DFT results

compound & symmetry & case & functional & remark & result \\
\hline
CsNa$_2$ScCl$_6$ & R3, no. 146 & - & DFT (r2SCAN) & - & ΔE$_f$ -2.3 eV atom⁻¹ \\
ordered Sn$_{0.125}$Ge$_{0.125}$Si$_{0.75}$ & Cm, no. 8 & - & DFT-PBEsol & - & ΔE$_f$ 0.1 eV atom⁻¹ \\
LiNbS$_3$ & R3c, no. 161 & - & DFT (r2SCAN) & doubtful & total (electronic + ionic) dielectric constant 49 \\
Ni$_2$As & Fm-3m, no. 225 & - & hybrid DFT (HSE06) & - & ΔE$_f$ -0.2 eV atom⁻¹ \\
ordered MgS$_{0.25}$Te$_{0.75}$ & Amm2, no. 38 & - & r²SCAN+D3(BJ) & - & volume 30 A^3/atom \\
Y6ZnAg & I4/mmm & - & hybrid DFT (HSE06) & - & volume 29 A^3/atom \\
PtCuAl & Ama2 & - & PET-MAD-S 1.6 (machine-learned potential) & - & lowest q = 0 optical phonon frequency ν$_{opt}$ (minus sign if imaginary) 47.66 cm⁻¹ \\
In$_5$N$_2$PAs$_2$ & Cm, no. 8 & - & DFT-PBEsol & - & ΔE$_f$ 0.0 eV atom⁻¹ \\
Ti2W & P-3m1 & - & DFT (LDA) & - & volume 15 A^3/atom \\
Au$_4$ZnGe$_2$ & P4/mmm, no. 123 & on the lattice of Rh4ZnGe2 & hybrid DFT (HSE06) & - & density of states within about 0.2 eV of the Fermi energy 0.216 states/eV per atom \\
bismuth indate (BiInO$_3$) & Pna2$_1$, no. 33 & +1% biaxial strain in the (010) plane & r²SCAN0 & - & calculated band gap 5.3 eV \\
Sr2TlInBr6 & R3 & - & DFT-PBEsol & - & ΔE$_f$ -1.7 eV atom⁻¹ \\